According to r2SCAN meta-GGA, an O atom (bonded to 1 In and 3 Zn; 3.38 Å from the defect) at interstitial H (charge -1; as H on metal; nearest metals Zn at 1.8 Å, In at 2.0 Å, In at 2.1 Å, Zn at 2.9 Å and Zn at 2.9 Å) in amorphous In-Zn oxide (In:Zn = 1:2) (remark: not checked against measurements; a learned potential made the glass; usually not the lowest form at this charge; includes a lasting rearrangement of the glass; without the cell's charged background, about 0.2 eV higher per unit of positive charge; with the core hole its sign may differ) has an initial-state contribution to the O 1s binding energy shift from the average over O atoms in the defect-free film of -0.03 eV and an initial-state oxygen 1s core-electron binding energy minus that of the same atom without the defect of 0.13 eV.
According to r2SCAN+rVV10 on rev-vdW-DF2 geometries, an ordered monolayer of the sulfonic acid C4H10O3S (R-SO3H → RSO3* + ½ H2, R = butyl) on Al(111) (clean surface) (4.84 molecules per nm², 1 per cell) (remark: this kind of calculation missed its lab check; such changes were mostly too negative; a thicker slab binds a little more weakly) has a WF shift vs. uncoated substrate of -2.10 eV.
According to r2SCAN+rVV10, the etch reaction PbF2(s) + HCl(g) → PbFCl(g) + HF(g) of periodic bulk crystal of PbF2 (space group Fm-3m) has an overall energy of reaction per atom etched of 2.19 eV.
At the r2SCAN meta-GGA level, Ar migration by the interstitial mechanism in Mo3Al (space group Pm-3n) (at the highest saddle for diffusion in three dimensions, Ar next to 1 Al and 4 Mo) shows a d_min(Ar-Al) of 2.10 Å, a d_min(Ar-Mo) of 2.20 Å, a shortest distance from Ar to any Al site of the undistorted host lattice of 1.48 Å and a jump length of Ar of 1.33 Å.
According to r2SCAN meta-GGA, vacancy-mediated migration of Ca in TiB2 (space group No. 191) (on Ti's site, paired with a vacancy of Ti) (remark: this method missed its lab check; may not be converged with the cell's size) has a Q at fixed vacancy concentration of 6.12 eV.
According to DD-r2SCAN, a P vacancy (V_{P}) in GaP (net spin 0 μB at charge +1 and 1 μB at charge 0) (remark: one charge is never the lowest (negative U); from an extrapolated curve; such barriers missed their lab check, and real ones can be far lower) has a classical barrier for hole capture at charge state 0 (configuration-coordinate diagram) of 0.47 eV.
According to LAK on r2SCAN geometries, an O atom (bonded to 2 Ga and 1 Zn; 3.07 Å from the defect) (the higher in coupling of 2 such) at an O vacancy holding one H (charge +1; as H on metal; the missing O was bonded to 2 Ga and 1 Zn; nearest metals Ga at 1.7 Å, Zn at 2.1 Å, Ga at 2.4 Å, Zn at 3.5 Å and Zn at 3.6 Å) in amorphous In-Ga-Zn oxide (In:Ga:Zn = 1:1:2) (remark: such values missed their lab check; a learned potential made the glass) has a ¹⁷O QCC (C_Q) of 4.73 MHz.
At the LAK on r2SCAN geometries level, an In atom (bonded to 5 O; 2.86 Å from the defect) at interstitial H (charge +1; as a hydroxyl; nearest metals In at 2.6 Å, Ga at 2.6 Å, Ga at 2.7 Å, In at 2.9 Å and In at 2.9 Å) in indium gallium oxide (amorphous, 3 In per 1 Ga) (remark: such values missed their lab check, which had only other elements; a learned potential made the glass) shows a ¹¹⁵In quadrupolar coupling constant C_Q of 147 MHz.
At the r2SCAN+rVV10 level, Ce-doped zinc-blende ZnO (4.17% of cation sites) with 4.17% compensating cation vacancies (stress-free, one quasi-random Zn44Ce2O48 cell) (remark: not checked against measurements) shows a lattice constant a of 4.541 Å.
At the rev-vdW-DF2 level, Rh(100): cyclo[C(CHCHO)CHCHCHCH]* → cyclo[C(CHCH)CHCHCHCH]* + O* (remark: this method missed its lab check) shows a reaction barrier measured from the adsorbed reactant of 1.29 eV and a transition-state energy referenced to the vapor-phase reactant of -3.62 eV.
According to r2SCAN ΔSCF on HSE06 geometries, an O atom (bonded to 1 Si at 1.63 Å, 1 Zr at 2.05 Å and 1 Hf at 2.77 Å; 4.1 Å from the defect's centre; at the interface) at an O vacancy with added 2 H (charge 0; 0.3 Å into the amorphous SiO2 from the interface) in a stack of (100)-oriented orthorhombic Hf0.5Zr0.5O2 on amorphous SiO2 (remark: atoms' shifts narrowly missed their lab check; one small model of the interface; the alloy is an ordered stand-in; atoms move off their sites) has an oxygen 1s binding-energy shift relative to the mean line inside defect-free orthorhombic Hf0.5Zr0.5O2 of 0.40 eV.
According to r2SCAN+rVV10, the ligand transfer O* + PF5 → O-PF4* + F*, which hands F to a top Zn atom (originally bonded to 3 O) on pristine wurtzite ZnO(10-10) (1.34 nm² cell) has a net Bader charge on the reacting Zn atom at the saddle point of 1.32 e, a net Bader charge on the reacting O atom at the saddle point of -1.47 e, a net Bader charge on the reacting P atom at the saddle point of 3.94 e and a net Bader charge on the reacting F atom at the saddle point of -0.75 e.
At the r2SCAN meta-GGA level, N_Si at the C-core 90° Shockley partial in the basal plane of SiC (space group No. 186) (4H polytype, Burgers vector 1/3⟨1-100⟩, line along ⟨11-20⟩, glide plane (0001), core structure: glide set, with the single-period reconstruction, one defect per 12.3 Å of line) (remark: not checked against measurements) shows a (+1/0) transition level above the bulk valence band maximum for the defect at the dislocation core of 1.21 eV, a (0/-1) transition level above the bulk valence band maximum for the defect at the dislocation core of 1.76 eV, a Fermi level above the bulk VBM at which the defect in the bulk changes between charge states +1 and 0 of 1.33 eV and a Fermi level above the bulk VBM at which the defect in the bulk changes between charge states 0 and -1 of 1.83 eV.
According to HSE06 hybrid DFT, O on C's site with added H near the interface of nitrided SiO2 on the polar faces of 4H-SiC (0.9 Å into the 4H-SiC from interface 1, the Si face, (0001), of 4H-SiC against nitrided SiO2) (remark: one site in one model) has a spin-only total magnetic moment of the supercell, charge state +2 of 1 μ_B and a peak single-atom spin from Hirshfeld population analysis, on Si, in the +2 charge state of 0.45 μ_B.
At the B2GP-PLYP-D3(BJ)//ωB97X-D3(BJ) level, the gas-phase loss of neutral oxolane from CoCl2(thf) on electron-impact ionization, giving CoCl2⁺ and 2 outgoing electrons (thf: tetrahydrofuran) (remark: not checked against measurements) shows a reaction threshold energy from thermochemistry at 0 K of 11.70 eV.
According to r2SCAN ΔSCF, C on O's site next to Y on Zr's site in HfZrO4 (space group Pc) (polar orthorhombic phase, Hf and Zr in alternate (001) planes, charge +1, on the O site with 2 Zr at 2.04 to 2.16 Å and 1 Hf at 2.13 Å, atom: Y with 7 O at 2.20 to 2.84 Å and 1 C at 2.60 Å, part of the defect) (remark: such values missed their lab check, which had only other elements) has a ΔE_B(Y 3d) relative to Y_Hf (q = -1) of 0.80 eV, an initial-state contribution to the Y 3d core-level shift relative to substitutional Y on the Hf site in charge state -1 of 0.98 eV and an Y 3d XPS shift due to final-state effects (referenced to yttrium substituting for hafnium in the -1 charge state) of -0.18 eV.
At the PBEsol on HSE06 geometries level, Ti on Ga's site next to interstitial O in β-Ga2O3 (space group C2/m) (charge 0, spin 1/2, on the Ga site with 6 O at a mean 2.00 Å, about C1 symmetry, nucleus: O with 3 Ga at 1.81 to 1.96 Å, 4.35 Å from the atom with the most spin) (remark: this charge is never the stable one) shows a ¹⁷O isotropic hyperfine coupling constant of -19.1 MHz, an anisotropic ¹⁷O hyperfine coupling constant b (A∥ = a + 2b) of -7.01 MHz, a ¹⁷O quadrupole coupling constant of 6.20 MHz and a site spin magnetisation (Voronoi-cell integration) of 0.042 electrons.
At the rev-vdW-DF2 level, the reaction Hf(MeCp)N* + H* → HfN* + MeCpH* on Hf/N-terminated HfN(100) (MeCpH: 1-methylcyclopentadiene) (remark: this method missed its lab check; close to its periodic image, so may depend on the cell's size; the path's real top is probably higher; only an estimate, as no saddle converged) shows an activation barrier from reactants adsorbed at infinite separation of 1.76 eV.
At the rev-vdW-DF2 level, the band of the Ga-O stretch of OH bonded to Ga (one mode per cell) at the reacting site before the step O-SiH3* + H2O → O-SiH2(OH)* + H2 (earlier: SiH3(NiPr2) binds at O-H and loses NiPr2 as HNiPr2) on a-InGaZnO4 terminated by OH at an areal density of 6.9 nm⁻² (1.2 nm² cell) (remark: one small patch, and a learned potential made the glass) shows an average interatomic distance in the bonds that stretch of 1.837 Å.
According to r2SCAN+rVV10, the band of the bend of CH bonded to two C (mixed with the C-C stretch of CH bonded to two C; the 2nd highest in wavenumber of 9 such; one mode per cell) at the reacting site after the step N-H* + SiPh(OMe)3 → N-SiPh(OMe)2* + MeOH on (0001) face of beta-Si3N4 carrying 6.0 NH2 sites and 6.0 NH sites per nm² (1.5 nm² cell) (remark: such values missed their lab check in r2SCAN+rVV10; the product may have lower forms) has an ω_harm of 1455 cm-1.
At the r2SCAN+rVV10 level, the reaction Hf-O + HCl → Hf-Cl + H-O of one molecule with one Hf-O bond in Hf2Si2O5N2 glass (at one 2.04 Å bond picked for a low transition state, with the attacked Hf bonded to 2 N and 3 O, and the leaving O to 3 Hf at angles of 100° and 143° to the bond) (remark: this method missed its lab check on reaction energies; a learned potential made the glass; the search is unsure in glasses with a metal; the molecule splits at another bond first; the attacked bond doesn't fully break) shows a free energy change of the reaction at 25 °C with every gaseous species at 1 bar of -0.59 eV, a free energy change of the reaction at 400 °C with every gaseous species at 1 bar of -0.04 eV and a free energy change of the reaction at 900 °C with every gaseous species at 1 bar of 0.66 eV.
According to r2SCAN meta-GGA, a defect pair of a native O interstitial and a Si atom occupying a Hf lattice site (O_{i}–Si_{Hf}) in HfO2 (space group No. 29) (charge 0, C1 symmetry, local vibrational mode: the only one, mainly a stretch of O-O) (remark: the structure may be metastable in r2SCAN) has a fractional contribution of the defect's oxygen atom to the kinetic energy of the mode of 0.53 and a normalised kinetic energy distribution (KED) weight in the mode for a neighbouring O atom 1.43 Å away from the defect's O of 0.45.
According to binary-encounter-Bethe (BEB) theory on G0W0 levels//ωB97X-D3(BJ), gaseous TaCl4(dmae) (name: tetrachloro(2-dimethylaminoethoxo)tantalum) (remark: not checked against measurements) has a maximum total electron-impact ionization cross section of 33.5 Å² and an electron energy at which the ionization cross section peaks of 72 eV.
According to r2SCAN meta-GGA, the O atom (of those within 4 Å) whose 1s level changes most at an O vacancy holding one H (charge +1) in non-crystalline In–Ga–Zn oxide with [In]:[Ga]:[Zn] = 2:1:1 (remark: such values missed their lab check; a learned potential made the glass; some sites include a lasting rearrangement of the glass) has a site-averaged magnitude of C_Q for ¹⁷O coordinated to 3 In and 1 Ga (5 sites) of 2.25 MHz.
At the r2SCAN meta-GGA level, an In atom (bonded to 5 O; 3.74 Å from the defect) at an O vacancy with one H 4.0 Å away (charge -1; as H on metal; the missing O was bonded to 2 In and 2 Zn; the metals nearest to the vacant site are Ga at 1.6 Å, In at 1.6 Å, Zn at 2.1 Å, Ga at 3.2 Å and Zn at 3.4 Å) in non-crystalline In–Ga–Zn oxide with [In]:[Ga]:[Zn] = 3:1:1 (remark: such values missed their lab check, which had only other elements; a learned potential made the glass; it may ionize in a larger cell; metals trap two of the electrons, and in HSE06 such forms are almost never as stable as charge +1) shows a ¹¹⁵In quadrupolar coupling constant C_Q of 317 MHz and an EFG asymmetry parameter η of 0.85.
According to r2SCAN+rVV10//rev-vdW-DF2, SiH3 on Si-terminated tetragonal WSi2(112) at an initial Si adatom coverage of 14.5 × 10¹⁴ cm⁻² (1.24 nm² cell) (remark: the same calculation in rev-vdW-DF2 missed its lab check on clean surfaces; the surface itself rearranges; the search may have missed a lower arrangement of the layer) has a formation energy referenced to gas-phase SiH4 and H2 of -1.11 eV.
According to rev-vdW-DF2, the band of the bend of OH bonded to Al and Hf (the higher in wavenumber of 2 such; one mode per cell) at the reacting site after the step O-H* + HfCl4 → O-HfCl3* + HCl on AlN(10-10) surface with each top-layer Al capped by one OH and each top-layer N by one H (0.9 nm² cell) (remark: the product may have lower forms) has an ω_harm of 1059 cm-1.
At the r2SCAN+rVV10 level, Si-doped layered hexagonal AlN with charge-compensating cation vacancies (Si on 6.25%, vacancies on 2.08% of cation sites), layers held flat (clamped to the wurtzite phase's (0001) plane at -3% biaxial strain, one quasi-random Al44Si3N48 cell) shows a volume per cation of 18.25 Å^3, a c-to-a ratio of 1.558 and a mean biaxial stress (tension positive) of -52.5 GPa.
At the HSE06 hybrid DFT level, N on Si's site near the interface of pseudomorphic Si0.5Ge0.5 on Si(001) (3.1 Å into the Si from interface 1) (remark: one site in one model; shallow levels aren't counted) shows a charge state with minimum formation energy at the Si0.5Ge0.5 VBM of 0.00 e and a thermodynamically stable charge state at E_F = E_CBM in Si0.5Ge0.5 of -1 e.
According to BEEF-vdW on rescaled rev-vdW-DF2 geometries, inward diffusion of S at the stepped Ru(10-15) surface (1.0 S atoms/nm², from its most stable site on the surface to that up to 2.15 Å deep) (remark: not checked against measurements; the saddle leads to a state with a displaced host atom) has an E_a (overall, without ZPE) of 4.55 eV.
At the r2SCAN meta-GGA level, Ti diffusing interstitially in IrSi (space group No. 62) (axes b < a < c) shows a Bader charge of Ti in the lowest-energy configuration of 1.61 e, a magnetic moment of Ti in the lowest-energy state of 0 μ_B, a ground-state relaxation volume of 23.2 Å^3, a closest Ti-Ir contact in the lowest-energy structure of 2.55 Å and a closest Ti-Si contact in the lowest-energy structure of 2.62 Å.
At the PBEsol (partly with r2SCAN force constants) + T-matrix and Boltzmann transport level, interstitial Fe in zinc-blende ZnSe (space group F-43m) (charge +1, 3 unpaired electrons, no free-carrier scattering, 1e20 defects/cm³) (remark: the same calculation in r2SCAN missed its lab check on dopants that give free carriers; the defect's scattering is probably a little low; leaves out scattering by the defect's spin or reorientation) shows a 300 K lattice thermal conductivity with phonon MFPs boundary-limited to 20 nm of 3.16 W m-1 K-1, a 300 K lattice thermal conductivity with phonon MFPs boundary-limited to 100 nm of 5.67 W m-1 K-1 and a 300 K lattice thermal conductivity with phonon MFPs boundary-limited to 1000 nm of 9.10 W m-1 K-1.